When the band of the antisymmetric W-F stretch of F bonded to W (mixed with the motion of the slab's own bonds; the higher in wavenumber of 2 such; 2 modes per cell) at the reacting site after the step O-SiMe3* + WF6 → O-WF5* + SiMe3F (earlier: SiMe3(NMe2) binds at O-H and loses NMe2 as HNMe2) on α-cristobalite SiO2(101) slab bearing 4.9 single silanols (≡Si-OH) per square nanometer of surface (1.6 nm² cell) is calculated with PBEsol (remark: not checked against measurements; the product may have lower forms; less sure, as it couples to atoms that were held; rough, from few k-points), the IIR per cell (in-plane, x + y) is 220 km/mol.